Calculated properties

monoclinic InAl2N2As (space group Cm, #8), neutral N on the As site (N_As) (next to 3 Al and 1 In), 36-site supercell, all Δμ = 0 relative to the elemental phases
functional: PBEsol
formation enthalpy: -2.16 eV

tetragonal La2Ir4CuGa3 (space group P-4m2, #115), neutral Cu interstitial (Cu_i), 30-site supercell, all Δμ = 0 relative to the elemental phases
functional: PBEsol
formation enthalpy: 1.44 eV

orthorhombic ordered Sn0.5Ge0.2Si0.3 (space group Imm2, #44), neutral Ge vacancy (V_Ge) (site 1 of 2), 30-site supercell, all Δμ = 0 relative to the elemental phases
functional: PBEsol
formation enthalpy: 0.35 eV

In6N5As (space group P31m), neutral In vacancy (site 3 of 3), 36-atom cell, from the pure elements
functional: PBEsol
formation enthalpy: 3.08 eV